Q: What does r²SCAN+rVV10 shifted to the HSE06 gap give for triclinic Cl8 H2 Ir1 Rb1 (space group P-1)?
A: The RI (long-wavelength limit) is 2.43, the ε∞ is 5.89, the refractive index at 589 nm is 1.97, the birefringence in the long-wavelength limit is 0.590, the birefringence Δn at 589 nm is 0.845 and the direct optical absorption onset E_onset at 1 μm⁻¹ is 1.23 eV.